Simulation summary

- TiTeSe₂ (No. 6): SevenNet-l3i5 (machine-learned potential) (remark: doubtful: it includes the strain energy of another functional's geometry) ΔE_mix vs. P21/m TiSe₃ and P21/m TiTe₃ 2.697 meV atom⁻¹